r²SCAN+rVV10 predicts that tris(tert-butoxy)(hydroxy)silane adsorbed on a full inhibitor layer of (dimethylamino)trimethylsilane (bound by SiMe3(NMe2) + H* → SiC3H9* + C2H7N; 2.8 per nm²) on a-SiO₂ slab with 4.1 surface OH per nm² (1.45 nm² supercell) (remark: one patch of a glass that a learned potential made; the slab has a lower form) has a closest approach of the molecule's H to any inhibitor C atom of 2.50 angstrom, a vertical distance of the precursor's Si above the undisturbed layer's highest heavy atom of 2.0 angstrom and a sum of the Bader net atomic charges over the adsorbed molecule of -0.01 e.